RuAl(110)/LiYF$_{4}$(112) (scheelite type) was studied in r²SCAN+rVV10, where its metal–substrate distance equals 2.05 angstrom.